Simulation summary

At the SevenNet-0 (machine-learned potential) level, Zr₄Zn₃In (#123) shows an E_f of -0.26 eV/atom.